crystal; symmetry; system; functional; remark; result
V2CO; R-3m, No. 166; -3% isotropic strain within the (0001) plane; GGA-PBEsol; -; (0001) out-of-plane strain 2.479 %
CoCuAl intermetallic; Pm, No. 6; -; GGA-PBE; -; "DOS within ~0.4 eV of EF 0.830 states/eV per atom; spin polarization ratio near the Fermi energy -41.54 %; maximum local spin moment 1.050 μ_B"
Zn6InBi; R-3m; -; PET-MAD-S 1.6 (machine-learned potential); -; "stiffness matrix element C11 105.2 GPa; stiffness matrix element C12 52.84 GPa; stiffness matrix element C13 35.01 GPa; stiffness matrix element C33 54.22 GPa; stiffness matrix element C44 -9.64 GPa"
PdP2 (palladium diphosphide); C2/c, No. 15; +1.5% (001) biaxial strain, out-of-plane dimension fixed; PET-OMat-S (machine-learned potential); without LO-TO splitting; highest-frequency Γ mode without LO–TO splitting 425 1/cm
ScZrGa2; Pmmm; +1% biaxial strain in the (001) plane; MACE-MPA-0 (machine-learned potential); -; mean atomic volume 19.0 Å3/atom
scandium yttrium aluminum oxide (ScYAl2O6); P-3m1, No. 164; -1% isotropic strain within the (0001) plane; GGA-PBE; -; (0001) out-of-plane strain 1.019 %
zirconium tin carbide (ZrSn3C4); P-43m, No. 215; -; r2SCAN meta-GGA; -; calculated minimum direct band gap 2.487 eV
Ga2In2SSe3; P3m1, No. 156; +1% isotropic strain within the (0001) plane; r2SCAN+D3(BJ); -; calculated minimum direct band gap 0.591 eV